Computed values

originally bare monoclinic HfO2(-111) to which HF has been added at 1.5 per nm², recoil ejection of F from the surface, single trajectory, F bonded to 1 surface Hf atom and 0.07 Å lower than the highest atom, given 8.014 eV of kinetic energy along the outward normal, 1.31 nm² supercell, T = 0 K / r2SCAN molecular dynamics / gain in potential energy (at 6.14 fs): 1.20 eV / gain in potential energy (at 12.94 fs): 2.60 eV / gain in potential energy (at 19.26 fs): 3.44 eV / gain in potential energy (at 27.61 fs): 4.22 eV / gain in potential energy (at 36.56 fs): 4.72 eV / gain in potential energy (at 45.56 fs): 5.03 eV
partially Cl-substituted H–Si(111), one H per top Si atom before 5.2 H→Cl exchanges per nm², one impact of a neutral 50 eV Ar atom, incidence normal to the surface, impact site 0.1 Å from the uppermost Si atom, passing 0.10 Å from H sitting 1.5 Å above the top and 0.10 Å from Si sitting at the top, target at 0 K, depths relative to the host's topmost atom, positive down / r2SCAN molecular dynamics (remark: one trajectory, not a mean) / gain in potential energy (at 23.6 fs): 8.89 eV / gain in potential energy (at 31 fs): 11.84 eV / gain in potential energy (at 148.6 fs): 18.18 eV / gain in potential energy (at 249.8 fs): 14.80 eV / gain in potential energy (at 311.4 fs): 13.47 eV / gain in potential energy (at 390.6 fs): 12.94 eV